{"compound": "LuLaO3", "space_group": "No. 156", "method": "LDA", "mean electron mass [m_e]": 1.14}
{"compound": "SnSi2O6", "space_group": "C2", "system": "-1% uniaxial strain along [001]", "method": "rev-vdW-DF2", "mean electron mass [m_e]": 0.55}
{"compound": "GeSi2O6", "space_group": "No. 21", "method": "GLLB-SC", "mean electron mass [m_e]": 0.59}
{"compound": "GaScN2", "space_group": "No. 156", "system": "biaxially strained by +3% in the (11-20) plane", "method": "PBE", "mean electron mass [m_e]": 0.20}
{"compound": "AlGa2As3", "space_group": "No. 44", "system": "biaxially strained by -1% in the (001) plane", "method": "GLLB-SC", "mean electron mass [m_e]": 0.09}
{"compound": "Sn2ZrS6", "system": "isolated sheet", "method": "r2SCAN+rVV10", "mean electron mass [m_e]": 0.67}
{"compound": "In2ClI", "space_group": "No. 38", "method": "rev-vdW-DF2", "mean electron mass [m_e]": 0.26}
{"compound": "ZrHfO4", "space_group": "No. 7", "system": "uniaxial strain ε = +2.4% along [010]", "method": "PBE", "remark": "doubtful", "mean electron mass [m_e]": 2.21}